First-principles data

[r2SCAN] amorphous InGaZnO4 of low density (4.75 g/cm³), Ga atom (bonded to 4 O; 2.78 Å from the defect) at interstitial H (charge -1; as a hydroxyl; nearest metals Zn at 2.6 Å, Zn at 2.6 Å, In at 2.7 Å, Ga at 2.8 Å and Ga at 3.1 Å) (remark: such values missed their lab check; a learned potential made the glass; metals trap two of the electrons, and in HSE06 such forms are almost never as stable as charge +1): nuclear quadrupole coupling constant C_Q of ⁷¹Ga = 13.1 MHz, η (EFG) = 0.56
[rev-vdW-DF2] Ta(HI)(NH) adsorbed on N-terminated ε-TaN(10-11): q_ads (Bader) = -0.25 e, adsorbate-induced work function change, one adsorbate per 1.12 nm² = -0.56 eV, highest harmonic vibrational frequency of the adsorbate = 3331 cm^-1
[HSE06 on r2SCAN geometries] amorphous In-Ga-Zn-O (In:Ga:Zn = 1:1:4), Zn atom (bonded to 4 O at 1.96 to 2.01 Å), pristine structure from quench run 2 (remark: such values missed their lab check; a learned potential made the glass; the sign means little, as η is near 1): ⁶⁷Zn C_Q = 13.1 MHz
[LAK + Boltzmann transport with a constant relaxation time] tetragonal La₃Ni₂B₂N₃ (space group I4/mmm, tetragonal), r2SCAN-relaxed structure (remark: the same calculation in r2SCAN missed its lab check on Hall coefficients for a constant mean free path; so anisotropic that a polycrystal's value can lie far from the mean): ordinary RH at 295 K (H ∥ a, low-field limit, negative if electron-like) = -5.31 ×10⁻¹⁰ m³/C, low-field ordinary Hall coefficient RH at 295 K for B ∥ c = -1.68 ×10⁻¹⁰ m³/C, ordinary Hall coefficient R0 in the weak-field limit at 295 K, averaged over directions (negative for electron-like carriers) = -4.10 ×10⁻¹⁰ m³/C
[scalar-relativistic r2SCAN] isolated system of one neutral cesium atom and one neutral tantalum atom, energies in the center-of-mass system, collision at zero impact parameter, lowest state found (remark: not checked against measurements; lacks spin-orbit coupling, which matters here): distance of closest approach r0 at E = 1 eV = 2.305 Å, distance of closest approach r0 at E = 3 eV = 2.128 Å, distance of closest approach r0 at E = 10 eV = 1.861 Å, distance of closest approach r0 at E = 30 eV = 1.591 Å, distance of closest approach r0 at E = 100 eV = 1.284 Å
[scalar-relativistic ωB97M-V] isolated system of one neutral hydrogen atom and one neutral lead atom, energies in the center-of-mass system, collision at zero impact parameter, lowest state found (remark: not checked against measurements; lacks spin-orbit coupling, which matters here): distance of closest approach r0 at E = 1 eV = 1.278 Å, distance of closest approach r0 at E = 3 eV = 1.191 Å, distance of closest approach r0 at E = 10 eV = 1.018 Å, distance of closest approach r0 at E = 30 eV = 0.805 Å, distance of closest approach r0 at E = 100 eV = 0.567 Å
[CCSD(T)//ωB97X-D3(BJ)] gaseous CH2FCl, name: chlorofluoromethane: vertical IP = 11.84 eV, adiabatic IP = 11.64 eV
[scalar-relativistic r2SCAN] isolated system of one neutral magnesium atom and one neutral cadmium atom, spin treatment: unrestricted, state: lowest found: Nα − Nβ at R = 0.2 Å = 0.00, Nα − Nβ at R = 0.25 Å = 0.00, Nα − Nβ at R = 0.3 Å = 0.00, Nα − Nβ at R = 0.35 Å = 0.00, Nα − Nβ at R = 0.4 Å = 2, Nα − Nβ at R = 0.45 Å = 2
[optB88-vdW//rev-vdW-DF2] reaction hfac* → CHC(CF3)O* + CF3CO* on Rh(111), hfac: hexafluoroacetylacetonate (remark: not checked against measurements): reaction energy relative to isolated adsorbed species, without coadsorbate interactions = 0.06 eV
[PBEsol (partly with r2SCAN force constants) + T-matrix and Boltzmann transport] alpha-Ga2O3 (space group R-3c), interstitial Fe, charge +2, 4 unpaired electrons, no free-carrier scattering, 1e20 defects/cm³, averaged over directions (remark: the same calculation in r2SCAN missed its lab check on dopants that give free carriers; the defect's scattering is probably a little low; leaves out scattering by the defect's spin or reorientation): lattice thermal conductivity suppression (1 − κL/κL,0) at 300 K = 24 %, Δ(1/κ) at 300 K = 21 m K/kW
[r2SCAN with HSE06 band edges] monoclinic HfZrO₄ (space group P2₁, monoclinic), bismuth dopant on a zirconium site (Bi_Zr), atomically ordered alloy (remark: such peaks were too low in GaN; this method missed its lab check on levels): emission maximum assuming radiative electron capture by a center of charge +1 = 2.79 eV
[PBEsol] O_N substitution in the TiN(001)/amorphous SiO₂/TiN(001) sandwich containing 1.7 extra O per nm², in the electrode, 4.2 Å from interface 2, coordinated by 6 Ti, 8.6×10¹³ cm⁻² (remark: one site in one model; not checked against measurements): formation energy at the metal gate Fermi level, chemical potentials from O₂ and N₂ molecules = -1.47 eV
[r2SCAN-D4//PBE0-D3(BJ)] gas-phase reaction Ir(allyl)(CO)2 + H2 → IrH(CO)2 + propene (remark: not checked against measurements): ΔrH(298 K) = 127.8 kJ/mol
[r2SCAN+rVV10] tetragonal (P42/nmc) Hf₀.₅Zr₀.₅O₂ co-doped with La on 6.25% and Si on 3.12% of the cation sites, with compensating vacancies on 1.56% of the O sites, fully relaxed, single Zr₁₅Hf₁₄La₂SiO₆₃ SQS (remark: not checked against measurements; the tetragonal cell is distorted, and is tetragonal only on average): one third of the trace of the optical dielectric tensor = 4.84
[r2SCAN+rVV10] m-phase HfO₂ (P21/c) with a silicon content of 6.25% of all cations, epitaxially strained to the (001) plane of the polar phase at +3% biaxial strain, in its own lowest-energy orientation, single Hf₃₀Si₂O₆₄ SQS: ECN of Si = 4.4, mean bond length around Si = 1.723 Å, ECN of Hf = 6.4, mean bond length around Hf = 2.121 Å, ECN of O = 3.0, mean bond length around O = 2.077 Å
[LAK on r2SCAN geometries] amorphous In-Ga-Zn-O (In:Ga:Zn = 1:1:2), O atom (bonded to 1 In, 1 Ga and 1 Zn; 1.75 Å from the defect) at interstitial H (charge +1; as a hydroxyl; nearest metals Zn at 2.6 Å, In at 2.6 Å, In at 2.8 Å, Zn at 2.8 Å and Ga at 3.0 Å) (remark: such values missed their lab check; a learned potential made the glass): ¹⁷O QCC (C_Q) = 2.97 MHz